{"compound": "AlVMoO7", "space_group": "P-1", "method": "r2SCAN meta-GGA", "E_f [eV per atom]": -2.55}
{"compound": "Ca4PtO6", "space_group": "C2/m", "method": "r2SCAN meta-GGA", "E_f [eV per atom]": -2.56}